DFT results

Crystal & Theory & Remark & Result \\
\hline
Fm-3m Ag(111) on Pnma SrTa2O6(100) & r²SCAN+rVV10 & this method failed a lab check: work of separation & work of separation 0.576 J/m² \\
CaSO$_4$ (001) on GaP (110) & r²SCAN+rVV10 & - & work of separation 0.189 J/m²; shortest distance across 2.82 Å; interface dipole -0.0183 eV \\